First-principles data

1. CH₃CH(CH₂)CH₃ adlayer on Al-terminated Ni₂Al₃(101̄1), cell cross-section 1.21 nm^2: r2SCAN+rVV10//rev-vdW-DF2 (remark: not checked against measurements; a forced packing, past saturation) mean energy of formation per adsorbate from CH₄(g) and H₂(g) at 5.8 per nm² 2.71 eV, mean energy of formation per adsorbate from CH₄(g) and H₂(g) at 6.6 per nm² 3.29 eV, mean energy of formation per adsorbate from CH₄(g) and H₂(g) at 8.3 per nm² 5.14 eV
2. rutile magnesium difluoride [P4₂/mnm], Er on the Mg site (ErMg): r2SCAN with HSE06 band edges (remark: a further charge may be stable; this method missed its lab check) highest thermodynamically stable charge state 1 e, q_min (lowest stable charge state) 0.00 e
3. β-gallia, defect pair of Al on the Ga site and Li on the Ga site (AlGa–LiGa), charge -2, on the Ga site with 6 O at 1.94 to 2.07 Å, atom: O with 1 Ga at 1.79 Å, 1 Al at 1.80 Å and 1 Li at 2.03 Å, 1.8 Å from the defect: r2SCAN ΔSCF (remark: such values missed their lab check) O 1s XPS chemical shift vs. the equivalent site in the defect-free crystal -1.72 eV, ΔEB(O 1s) relative to the perfect-crystal O site average -1.94 eV, O 1s BE shift due to initial-state effects, relative to the same lattice site in the pristine bulk -1.98 eV, final-state contribution to the O 1s core-level shift relative to the same site in the perfect crystal 0.26 eV
4. clean tetragonal W₂N(001) with the β-Mo₂N structure, ordered monolayer of the phosphonic acid C6H7O3P (R-PO(OH)2 → RPO3H* + ½ H2, R = phenyl), molecular coverage 3.64 nm⁻², 2 per periodic cell: r2SCAN+rVV10 on rev-vdW-DF2 geometries (remark: not checked against measurements) work function of the bare surface 3.92 eV
5. polar orthorhombic HfO₂ (space group 29) with cation-site Lu at 6.25% and compensating O vacancies on 1.56% of the O sublattice, (001) film with εxx = εyy = -2% in the film plane, one Hf₃₀Lu₂O₆₃ SQS supercell, homogeneous reversal via space group Pbcm, O atoms traversing the cation planes: r2SCAN+rVV10 (remark: not checked against measurements) ferroelectric switching energy barrier 148.5 meV per formula unit, reaction energy of polarization switching, E_final − E_initial, without dopant rearrangement 2.1 meV per formula unit, c-axis spontaneous polarization, half the polarization change on switching 66.6 μC cm⁻²
6. hydroxylated (0001) surface of wurtzite ZnO with 5.6 bridging OH groups per nm², surface O atom (bonded to H and Zn, and to Cl of the adsorbate; 0.6 Å above the adsorbate-free surface's top heavy atom) beside intact adsorbed Cl2, adsorbed at an areal density of 0.92/nm²: PBEsol ΔSCF on r2SCAN+rVV10 geometries (remark: its lab check passed, but had no case like this; the slab has an unscreened polarization field; partly dissociated, with a bond stretched by over 18%; the slab's own field lowers the top's lines by roughly 0.2 eV against the substrate's; at best metastable, as a reacted form is lower; a bond of the surface opens; less sure, as electrons probably drifted into a level that the hole pulls down) O 1s core-level binding energy (CLBE, from the surface's pre-adsorption vacuum level, aligned to one measured peak) 535.61 eV, O 1s core-level shift with respect to the substrate line 2.08 eV
7. decomposition of *RhH(CO)₄ to *RhH(CO)₃ and *CO on NH-modified Rh(111) (NH coverage 6.0 nm⁻²), cell cross-section 1.01 nm^2: RPBE//rev-vdW-DF2 (remark: no saddle, as the path falls straight to the products; the top lies below the separated reactants or products) energy of the highest point on the proposed path relative to the gas-phase reactant -0.88 eV
8. clean Ti(0001), surface Ti atom (bonded to H and 9 Ti, and to C of the adsorbate; 0.1 Å above the adsorbate-free surface's top heavy atom) beside reacted SiMe3(NMe2) (split into C5H14NSi (on Ti) and H (on Ti)), adsorbed at an areal density of 0.84/nm²: r2SCAN ΔSCF on r2SCAN+rVV10 geometries (remark: its lab check passed, but had no case like this; other products may be lower) BE(Ti 2p3/2) relative to the Fermi edge with single-line experimental calibration 453.77 eV, Ti 2p3/2 core-level shift with respect to the substrate line 0.04 eV, initial-state contribution to the Ti 2p3/2 core-level shift relative to the substrate peak 0.18 eV, final-state term of ΔEB(Ti 2p3/2) relative to the substrate peak -0.14 eV
9. SiH₃CH₃ adsorbed on silicon-terminated Mo₃Si(110) after deposition of 8.9 at./nm² of silicon, cell cross-section 1.35 nm^2: rev-vdW-DF2 (remark: this method missed its lab check on clean surfaces; it binds differently on the clean surface) ΔΔE_ads vs. clean surface (positive = weaker binding) 1.04 eV
10. the reaction Mo((CH3)3CN)2Cl2* → Mo(CH3C(CH2)(CH3)N)((CH3)3CN)Cl2* + H* on Mo(110) precovered with 6.8 Cl per nm², 1.75 nm² cell: r2SCAN+rVV10//rev-vdW-DF2 (remark: the same calculation in rev-vdW-DF2 missed its lab check on clean surfaces' barriers) ETS relative to the gas-phase reactant -1.53 eV, ETS(covered) − ETS(clean), both relative to the gas phase 3.86 eV
11. Cu at the Σ19 (331)[1-10] symmetric tilt grain boundary in fcc Al, interstitial, 1.15 solute atoms per nm²: r²SCAN shortest copper-aluminum distance 2.35 Å, grain boundary expansion relative to the clean boundary, measured along the boundary normal 0.11 Å
12. 2H-molybdenum(IV) sulfide [P6₃/mmc], defect pair of F on the S site and Re on the Mo site (FS–ReMo), 2H polytype, at the measured lattice, charge 0, atom: F with 2 Mo at 2.14 Å, part of the defect: r²SCAN net Bader charge on F in the ground state -0.71 e
13. reaction Ir(MeCp)(chd)* + H* → Ir(chd)* + MeCpH* on Ir(100), MeCpH: 1-methylcyclopentadiene, chd: 1,3-cyclohexadiene: harmonic transition-state theory on optB88-vdW//rev-vdW-DF2 (remark: the same calculation in rev-vdW-DF2 missed its lab check on barriers; the saddle is only one stage's, and another may be higher; the barrier may be far too high, as the path may not begin at the reactant's lowest pose; DFT didn't follow the whole path) common logarithm of the rate constant of the back reaction in s⁻¹ per site, at 300 °C and unit coverages -1.2
14. monoclinic HfO2 [P21/c], C on O's site next to Nb on Hf's site, charge +3, on the O site with 3 Hf at 2.04 to 2.14 Å, atom: O with 1 C at 1.50 Å, 1 Nb at 2.12 Å and 2 Hf at 2.33 to 2.51 Å, 1.5 Å from the defect: r2SCAN ΔSCF (remark: such values missed their lab check) O 1s XPS chemical shift vs. the equivalent site in the defect-free crystal 2.30 eV, ΔEB(O 1s) relative to the perfect-crystal O site average 2.06 eV, O 1s BE shift due to initial-state effects, relative to the same lattice site in the pristine bulk 2.48 eV, final-state contribution to the O 1s core-level shift relative to the same site in the perfect crystal -0.18 eV
15. RuCl₂(CO)₃(a) → RuCl(CO)₃(a) + Cl(a) on the Ru(0001) surface with a preadsorbed aluminum density of 13.8 atoms/nm², cell cross-section 1.02 nm^2: optB88-vdW//rev-vdW-DF2 (remark: the same calculation in rev-vdW-DF2 missed its lab check on clean surfaces' barriers) ETS relative to the gas-phase reactant -3.51 eV, ETS(covered) − ETS(clean), both relative to the gas phase 1.20 eV
16. gas-phase transition state of WBr₅ + SiH₃N(CH₃)₂ -> W(N(CH₃)₂)Br₄ + SiH₃Br (ligand exchange), reaction path with 2S+1 = 2: ωB97X-V magnitude of the imaginary vibrational frequency 159 cm^-1, q_Hirshfeld (first reactant fragment) 0.00 e, summed atomic spin populations Σρ_spin of the reactant 1 fragment 0.99
17. amorphous Ga-Zn-O with Ga:Zn = 5:1, O atom (bonded to 2 Ga and 1 Zn; 3.01 Å from the defect) at an O vacancy holding one H (charge -1; as H on metal; the missing O was bonded to 3 Ga; nearest metals Ga at 1.5 Å, Ga at 1.5 Å, Ga at 1.8 Å, Ga at 3.3 Å and Ga at 3.5 Å): HSE06 on r2SCAN geometries (remark: such values missed their lab check; a learned potential made the glass; metals trap two of the electrons) nuclear quadrupole coupling constant C_Q of ¹⁷O 5.66 MHz
18. gaseous B(NCO)3, name: tris(isocyanato)borane: binary-encounter-Bethe (BEB) theory on G0W0 levels//ωB97X-D3(BJ) (remark: not checked against measurements) ⟨σ_ion v⟩ for Maxwellian electrons at kT_e = 2 eV 1.3e-16 m³/s, ⟨σ_ion v⟩ for Maxwellian electrons at kT_e = 3 eV 1.5e-15 m³/s, ⟨σ_ion v⟩ for Maxwellian electrons at kT_e = 5 eV 1.2e-14 m³/s, ⟨σ_ion v⟩ for Maxwellian electrons at kT_e = 10 eV 7.8e-14 m³/s
19. Ru-for-Ti substitution at one site 0.2 Å below the TiN(100) surface: rev-vdW-DF2 (remark: this method missed its lab check on pure metals) formation energy of substitutional Ru on the Ti site (referenced to the elemental solids) 4.69 eV, impurity segregation energy, E(this site) − E(same site type 4.2 Å deep) -0.62 eV
20. a single Mo adatom on Ta(110) with Ge in a quarter of its top layer: RPBE (remark: not checked against measurements; a lower route may have been missed; a lower site may have been missed; the adatom is metastable, as it's lower once it enters or rearranges the surface; it may sink or react before it hops; probably depends on the cell's size; the clean slab's structure differs between functionals; the added element's arrangement is assumed) Ea for hopping along the fast-diffusion direction 1.316 eV
21. H-terminated Si(110) (one H per surface Si atom), etch step (*Si)(*SiH)2Si• + XeF2(g) → (*Si)(*SiH)2SiF + XeF(g) (the dangling bond taking F from XeF2), supercell cross-section 1.25 nm²: transition-state theory on HSE06-D3(BJ)//r2SCAN+rVV10 (remark: this method missed its lab check on barriers; a barrierless path may exist; semilocal DFT tends to lower or remove radicals' barriers) log10 of the elementary-step rate per free surface site in s⁻¹ from the gas at p = 1 Torr and T = 250 °C 4.5, log10 of the elementary-step rate per free surface site in s⁻¹ from the gas at p = 1 Torr and T = 600 °C 4.0, log10 of the forward rate constant (s⁻¹) at 25 °C, starting from the adsorbed reactant 11.1, log10 of the forward rate constant (s⁻¹) at 250 °C, starting from the adsorbed reactant 11.8, log10 of the forward rate constant (s⁻¹) at 600 °C, starting from the adsorbed reactant 12.2
22. a free-standing (001) film of 6 cation layers cut from monoclinic (P21/c) Hf0.5Zr0.5O2, Hf and Zr in alternate planes, 2×1 cell, bare, doped with 2 In for Hf and 1 O vacancy per 53 Å² cell, dopants in the outermost cation layer at the face with the lower vacuum level before doping: r2SCAN on r2SCAN+rVV10 geometries (remark: not checked against measurements) incorporation energy per In dopant from C-type In₂O₃, with monoclinic HfO₂ as by-product 0.043 eV per In, doping-induced change in the work function difference between faces (initially higher vacuum-level face minus initially lower) 0.06 eV
23. amorphous Ga-Zn-O with Ga:Zn = 2:1, Ga atom (bonded to 4 O; 3.81 Å from the defect) at interstitial H (charge +1; as a hydroxyl; nearest metals Ga at 2.3 Å, Ga at 2.4 Å, Ga at 2.6 Å, Zn at 2.6 Å and Zn at 3.0 Å): r²SCAN (remark: such values missed their lab check; a learned potential made the glass) nuclear quadrupole coupling constant C_Q of ⁷¹Ga 19.3 MHz, ηQ 0.39
24. Aurivillius-phase SBT [Cmc2₁], Y on the Bi site (YBi), μi = μi(pure element) for every species: rev-vdW-DF2 with HSE06 band edges (remark: not checked against measurements) energy of defect formation with the Fermi level at the gap centre -5.56 eV, lowest-formation-energy charge state at midgap 0.00 e